First-principles data

* Cs2MnF5 (P4/mmm): PBEsol (remark: not the ground state; doubtful: the gap is so narrow that the bands may be inverted) electron band mass 3.40 mₑ
* Cd5HgSe4Te2 (P3m1): PBEsol lowest Γ-point phonon frequency excluding acoustic modes (imaginary reported as negative) 19.35 cm⁻¹